DFT results

Q: What does MACE-MPA-0+D3(BJ) (machine-learned potential) give for the rutile tin dioxide (100) surface (P4$_2$/mnm, tetragonal) (slab thickness = 9.5 Å)?
A: The γ$_{surf}$ is 1.5 J/m².

Q: What does PBE+D3(BJ) give for the fluorite-type AuIn$_2$ (111) surface (slab thickness = 11.3 Å) (remark: doubtful: it includes the strain energy of another functional's geometry)?
A: The γ$_{surf}$ is 0.8 J/m².

Q: What does DFT (LDA) give for the CaSn (010) surface (Cmcm, orthorhombic) (slab thickness = 5.6 Å)?
A: The γ$_{surf}$ is 0.5 J/m².

Q: What does DFT (r2SCAN) give for the (001) surface of fcc La (Fm-3m) (10.3 Å film)?
A: The γ$_{surf}$ is 0.8 J/m².

Task: estimate the MACE-MPA-0 (machine-learned potential) result for the CuNi$_2$Sn (100) surface (Ama2, orthorhombic) (slab thickness = 6.5 Å).
Answer: γ$_{surf}$ 1.2 J/m²

Q: What does DFT (LDA) give for the rhombohedral antimony (0001) surface (R$\bar{3}$m, rhombohedral) (slab thickness = 11.0 Å)?
A: The γ$_{surf}$ is 0.3 J/m².

Task: estimate the PET-OMat-S (machine-learned potential) result for the BrSW (001) surface (F$\bar{4}$3m, cubic) (slab thickness = 15.1 Å).
Answer: γ$_{surf}$ 0.2 J/m²

Q: What does PET-OMAD-S (machine-learned potential) give for the ordered Ta$_{0.5}$Nb$_{0.5}$P (010) surface (Imm2, orthorhombic) (slab thickness = 5.0 Å)?
A: The γ$_{surf}$ is 2.9 J/m².

Q: What does MACE-MPA-0 (machine-learned potential) give for the ω-hafnium (0001) surface (slab thickness = 7.1 Å)?
A: The γ$_{surf}$ is 1.8 J/m².

Task: estimate the WC result for the ordered FeSe$_{0.5}$Te$_{0.5}$ (11$\bar{2}$0) surface (P$\bar{6}$m2, hexagonal) (slab thickness = 8.0 Å) (remark: doubtful: it includes the strain energy of another functional's geometry).
Answer: γ$_{surf}$ 0.8 J/m²

Q: What does DFT (r2SCAN) give for the (100) surface of ThBiSe (P4/nmm) (10.8 Å film)?
A: The γ$_{surf}$ is 0.5 J/m².

Task: estimate the DFT-PBEsol result for the (110) surface of AuGaAl (P4mm) (6.5 Å film).
Answer: γ$_{surf}$ 0.9 J/m²

Q: What does DFT-PBE give for the (11$\bar{2}$0) facet of LiNbO$_2$ (lithium niobite) (P6$_3$/mmc, hexagonal) (slab thickness = 5.7 Å) (remark: doubtful: it includes the strain energy of another functional's geometry)?
A: The γ$_{surf}$ is 2.2 J/m².

Q: What does DFT-PBEsol give for the (101) surface of ThCr2Si2-type LaCo2P2 (I4/mmm) (3.5 Å film)?
A: The γ$_{surf}$ is 1.6 J/m².

Q: What does PET-MAD-S 1.6 (machine-learned potential) give for the HfMoN$_2$ (11$\bar{2}$0) surface (P$\bar{6}$m2, hexagonal) (slab thickness = 8.9 Å)?
A: The γ$_{surf}$ is 2.5 J/m².

Task: estimate the PBE+D3(BJ) result for the (11-20) surface of Al2AsBi (R3m) (8.5 Å film) (remark: doubtful: it includes the strain energy of another functional's geometry).
Answer: γ$_{surf}$ 0.6 J/m²